DFT results

HSE06@PBE run on MgZnF4 (I41md) finished: computed band gap = 7.3 eV
HSE06@PBE run on CdZnS2 (R3m), (11-20) surface, 6.0 Å film finished: computed band gap = 3.0 eV
hybrid DFT (HSE06) run on hafnium selenide (HfSe3), 2D sheet finished: computed band gap = 0.8 eV
DFT-PBE run on ordered SrCaSi0.5Ge0.5 (Pmn2_1, no. 31), (100) surface plane, 4.9 Å thick film finished: computed band gap = 0.0 eV
DFT (r2SCAN) run on chalcopyrite As2CdSi finished: computed band gap = 0.8 eV; vs measured: band gap 1.51 eV (chalcopyrite)
RPBE run on strontium hafnium tin oxide (Sr2HfSnO6) (I4/m, no. 87), (100) surface plane, 8.5 Å thick film finished: computed band gap = 2.7 eV
HSE06@PBE run on AlGaPAs (Pmc21), (010) surface, 13.6 Å film finished: computed band gap = 1.7 eV
DFT-PBE run on ordered Sn0.5Si0.5C (R3m, no. 160) finished: computed band gap = 1.0 eV
PBE0@PBE run on ordered Na0.5Li0.5TaO3 (R3, no. 146) finished: computed band gap = 5.9 eV
DFT-PBEsol run on NiAl (R-3m) finished: computed band gap = 0.0 eV; vs measured: NiAl (CsCl structure, Pm-3m): band gap 0 eV (metallic, no gap)
HSEsol run on Mg2Cd3ZnO6 (C2/m) finished: computed band gap = 2.0 eV
RPBE run on ordered Ta0.5Nb0.5C (P-6m2, no. 187), (11-20) surface plane, 6.1 Å thick film finished: computed band gap = 0.0 eV
HSE06@PBE run on rubidium indium telluride (RbInTe2) (I4/mcm, no. 140) finished: computed band gap = 1.8 eV
WC run on NaCl-type OSr, (001) surface plane, 15.6 Å thick film finished: computed band gap = 2.6 eV; vs measured: bulk OSr (Fm-3m): band gap 5.8 eV
HSE06@PBE run on ordered AlSe0.5S0.5 (R3m, no. 160), 2D sheet, 3-layer slab finished: computed band gap = 2.3 eV
DFT-PBEsol run on ferroelectric LiNbO3 (R3c) finished: computed band gap = 3.5 eV; vs measured: band gap 4.19 eV (ultraviolet reflectivity)
PBE0@PBE run on Cs2F6Ge (Fm-3m, no. 225), (110) surface plane, 9.7 Å thick film finished: computed band gap = 8.9 eV
HSE06@PBE run on corundum-type In2O3, (0001) surface plane, 9.7 Å thick film finished: computed band gap = 2.8 eV; vs measured: bulk In2O3 (corundum (α), R-3c): optical gap 3.7 eV
DFT-PBE run on Ca8Bi3SbO2 (Amm2) finished: computed band gap = 0.9 eV
DFT-PBE run on t-O2Zr, (100) surface plane, 7.2 Å thick film finished: computed band gap = 3.5 eV; vs measured: bulk O2Zr (tetragonal, P42/nmc): band gap 5.8 eV
HSE06@PBE run on beta-N4Si3 (P6_3/m, no. 176), (0001) surface plane, 4.3 Å thick film finished: computed band gap = 2.7 eV; vs measured: bulk N4Si3 (amorphous): band gap 5.0 eV (298 K)
MS2 run on tantalum niobium oxide (TaNbO5) (Pm, no. 6) finished: computed band gap = 2.1 eV
MS2 run on ReSSe3V, 2D sheet finished: computed band gap = 1.0 eV
DFT-PBEsol run on hexagonal Gd2O3 finished: computed band gap = 3.0 eV; vs measured: Gd2O3 (Ia-3): band gap 5.3 eV (approximate)